trigonal RaSr2S3 (No. 164), neutral missing S atom (v_S) (next to 6 Sr), 24-atom simulation cell by r2SCAN meta-GGA => mean outward shift of the defect site's first shell of neighbours 0.015 Å, largest shift of a host atom 0.016 Å
SrPbTi6O14 (Pm) by evGW0@PBEsol => onset of strong absorption (10 per μm) 5.683 eV, reflectance at 589 nm 13.41 %, refractive index at 589 nm 2.156, extinction coefficient at 589 nm 0.000, refractive index at 193 nm 3.207, extinction coefficient at 193 nm 1.073
rhombohedral Co7IrGe8 (No. 146) by SevenNet-0 (machine-learned potential) => shear modulus (Hill average) 31.69 GPa, Young's modulus (Hill average) 88.40 GPa, highest zone-centre vibration of the computed cell 281.1 cm⁻¹, energy of mixing from CoGe and IrGe in the P213 structure -0.059 meV/atom, Poisson's ratio (Hill average) 0.395, longitudinal speed of sound in a polycrystal 4.374 km/s
orthorhombic yttrium monoaluminate (No. 62), substitutional Sn on the Al site (Sn_Al), 1/8 substitution by OFR2 => net spin moment of the cell 1 μB, largest spin moment on one atom 0.383 μB
orthorhombic Ti3VC3 (No. 63) by HSE06 hybrid DFT => computed band gap 0.0 eV
Ti3Fe2Pd, slab cut parallel to the (110) plane, thickness t ≈ 8 Å (ordered-cell indices), Mn substitution at the outermost Fe sites by r2SCAN meta-GGA => work function 4.5 eV
orthorhombic TlCdSb(010) surface (No. 62), 9.9 Å thick film by rMS-RPBEl => ionization potential 4.0 eV
tetragonal V2MoSi2 (No. 127) by LAK => density of states within about 0.4 eV of the Fermi level 0.702 states/eV per atom
orthorhombic TaMoSe4 (No. 51), freestanding sheet, layer count 1 by vdW-DF2 (remark: doubtful: it includes the strain energy of another functional's geometry) => formation energy -0.4 eV/atom
tetragonal YTaCo4B4 (No. 123), neutral missing Co atom (v_Co), supercell size: 40 atoms, reference: pure elements by r2SCAN+rVV10 (remark: doubtful: it includes the strain energy of another functional's geometry) => formation energy 2.8 eV
trigonal Y3Ag2Al(10-10) surface (No. 164), 13.1 Å thick film by r2SCAN+SOC => surface energy 1.2 J/m2
tetragonal Si4CGe3 (No. 115), substitutional P on the Ge site (P_Ge) (site 1 of 2), 1/12 substitution by r2SCAN meta-GGA => density of states within about 0.4 eV of the Fermi level 0.134 states/eV per atom
trigonal NiCu2Zn3(10-10) surface (No. 164), 3.5 Å thick film by HSE06 hybrid DFT (remark: doubtful: it includes the strain energy of another functional's geometry) => surface energy 1.3 J/m2
Cs2NaMnH6 (P-3m1), (11-20) surface, 6.2 Å film by MS0 => ionization potential 2.2 eV
AgAl5 (P-3m1), Si substituting for Al (site 1 of 3), 1 in 20 by r2SCAN meta-GGA => lattice constant a 2.840 Å, lattice constant c 13.77 Å, mean distance from the doped site to its 12 nearest neighbours 2.825 Å, change in volume per atom -0.787 %
trigonal W2SSe2Te (No. 156) by r2SCAN+D3(BJ) => lattice constant a 3.319 Å, lattice constant c 13.20 Å
tetragonal antiperovskite Li2HOCl, neutral missing Cl atom (v_Cl), 40-atom simulation cell by HSE06+D3(BJ) => computed widest gap near the Fermi level 4.351 eV, computed gap between filled and empty levels 1.258 eV, net spin moment of the cell 1 μB, largest spin moment on one atom 0.012 μB
hexagonal BaAs (No. 189) by PET-OMat-S (machine-learned potential) => bulk modulus 31 GPa
tetragonal Gd2Au2Sn(100) surface (No. 127), 3.9 Å thick film by HSE03 => spin polarisation near the Fermi level 17.70 %, largest spin moment on one atom 7.206 μB
cubic ZrCrNi4 (No. 216), substitutional Nb on the Zr site (Nb_Zr), 1/4 substitution by HSE06 hybrid DFT (remark: not the ground state) => density of states within about 0.4 eV of the Fermi level 0.446 states/eV per atom, spin polarisation near the Fermi level -10.76 %, net spin moment of the cell 25.13 μB, largest spin moment on one atom 3.858 μB
tetragonal Ag2AlGaS4 (No. 82) by WC => computed band gap 1.4 eV
UCoAl (P-62m), (10-10) surface, 5.6 Å film by r2SCAN meta-GGA (remark: doubtful) => magnetic moment 0.7 μB/atom
tetragonal LaMn2BSi2 (No. 123), substitutional Sn on the Si site (Sn_Si), 1/8 substitution by r2SCAN+rVV10 (remark: doubtful) => substitution energy 0.5 eV
tetragonal TiNb4Ge3 (No. 140) by HSE06 hybrid DFT (remark: doubtful: it includes the strain energy of another functional's geometry) => formation energy -0.6 eV/atom